Simulation summary

At the r²SCANh level, ordered Zr$_{0.125}$Ti$_{0.875}$O$_{2}$ [Immm, orthorhombic] shows a calculated electronic band gap of 3.18 eV.
According to DFT (r2SCAN), LuMoO4 [P2/c] (no spin) has a calculated electronic band gap of 0.00 eV.